Y4SiS3 (space group Pm-3m) by DFT-r2SCAN (remark: metallic, and in good metals electrons carry most of the heat) → Pugh's ductility index (B/G) 1.51, longitudinal sound velocity v_L 6.12 km s⁻¹, transverse speed of sound 3.63 km s⁻¹, average sound velocity 4.02 km s⁻¹, characteristic Debye temperature Θ 426 K, κ_ph,min 0.94 W/mK
Li₃InAs₂ (space group Ibam) by DFT-r2SCAN → ΔE_f -0.62 eV per atom
BaSrMg₂F₈ (space group I-4) by DFT-r2SCAN → convex hull distance ΔE_hull 88 meV per atom, cohesive energy of the solid 5.14 eV per atom, ρ 3.86 g cm⁻³
C₄H₄O₄ (space group P2₁/c) by r²SCAN+rVV10 → energy offset between the first and second valence bands 0.00 eV